First-principles data

In-Ga-Zn oxide (amorphous, 1:1:2 metal atomic ratio), O atom (bonded to 4 In; 3.52 Å from the defect) at an O vacancy holding two H (charge +2; as one H on metal and a hydroxyl; the missing O was bonded to 2 In and 2 Zn; nearest metals Zn at 1.8 Å, In at 2.1 Å, In at 2.4 Å, Zn at 3.0 Å and Ga at 3.4 Å) by HSE06 on r²SCAN geometries (remark: such values missed their lab check; a learned potential made the glass) -> ¹⁷O QCC (C_Q) -2.03 MHz
In-Ga-Zn oxide (amorphous, 2:3:1 metal atomic ratio), O atom (neighbours Ga at 1.94 Å (which has 6 O), Ga at 1.97 Å (5 O), In at 2.06 Å (5 O); 2.81 Å from the defect) at an O vacancy (charge 0; the missing O was bonded to 2 In and 1 Ga; nearest metals In at 2.2 Å, In at 2.3 Å, Ga at 2.9 Å, In at 3.0 Å and Zn at 3.4 Å) by LAK on r²SCAN geometries (remark: such values missed their lab check; a learned potential made the glass; it may ionize in a larger cell) -> ¹⁷O QCC (C_Q) 4.05 MHz, EFG asymmetry parameter η 0.29